Computed values

rev-vdW-DF2 gives the band of the Si-O stretch of OH bonded to Si (mixed with the bend of OH bonded to Si; motion of the slab's own bonds; 5 modes per cell) at the reacting site before the step O-H* + HfCp(NMe2)3 → O-Hf(NMe2)3* + CpH on Q³ α-cristobalite SiO₂(101) surface (4.9 SiOH nm⁻²) (1.6 nm² surface cell) (remark: such values missed their lab check in r2SCAN+rVV10) an intensity-weighted band center in the harmonic approximation of 894 cm⁻¹.